Calculated properties

trigonal Al2 Mg1 O6 Sn1 [P-3m1] was studied in MS2 (remark: doubtful: it includes the strain energy of another functional's geometry), where its formation energy from the elements equals -2.60 eV atom⁻¹.

Within BEEF-vdW, orthorhombic indium tantalate (InTaO₄) [Cmc2₁] (remark: doubtful: it includes the strain energy of another functional's geometry) is found to have a formation energy from the elements of -2.27 eV atom⁻¹.

Within r²SCAN, Ba2ZnSbBi [Cmc21] (remark: doubtful: it includes the strain energy of another functional's geometry) is found to have a formation energy from the elements of -0.95 eV atom⁻¹.

orthorhombic Be2 C3 [Pnnm] was studied in PBEsol, where its formation energy from the elements equals 0.35 eV atom⁻¹.

Within rMS-RPBEl, trigonal C2 Si9 Sn1 [P3m1] (remark: doubtful: it includes the strain energy of another functional's geometry) is found to have a formation energy from the elements of 0.65 eV atom⁻¹.

Within r²SCAN, NbCo2Ge [Fm-3m] is found to have a formation energy from the elements of -0.23 eV atom⁻¹.

triclinic C₁₀H₁₀I₂CdN₆O₂ [P-1] was studied in HSE06+D3(BJ) (remark: doubtful: it includes the strain energy of another functional's geometry), where its formation energy from the elements equals -0.25 eV atom⁻¹.

AgIn4 [R-3m] was studied in PBEsol, where its formation energy from the elements equals 0.02 eV atom⁻¹.

Within PET-MAD-S 1.6 (machine-learned potential), cubic As3 Pb1 V12 [Fm-3] is found to have a formation energy from the elements of -0.34 eV atom⁻¹.

monoclinic Hf1 Mn1 O4 [P2₁/c] was studied in r2SCAN+rVV10 (remark: doubtful: it includes the strain energy of another functional's geometry), where its formation energy from the elements equals -2.96 eV atom⁻¹.

tetragonal In3 Mn1 Ni2 [P4/mmm] was studied in TM (remark: doubtful: it includes the strain energy of another functional's geometry), where its formation energy from the elements equals -0.09 eV atom⁻¹.

FeRh2Al3 [P4/mmm] was studied in RPA@r2SCAN (remark: doubtful: it includes the strain energy of another functional's geometry), where its formation energy from the elements equals -0.84 eV atom⁻¹.